Simulation summary

Crystal, Space group, Case, Theory, Remark, Result
monoclinic In8S2Se5Te, #6, -, LDA, doubtful: it includes the strain energy of another functional's geometry, energy of formation -0.49 eV per atom
tetragonal CrKNa2O4, #121, "K-site Sr, substituted fraction x = 1/4", r²SCAN, -, density of states within about 0.4 eV of the Fermi level 0.240 states/eV per atom; spin polarisation near the Fermi level 100 %; net spin moment of the cell 5 μB; largest spin moment on one atom 1.048 μB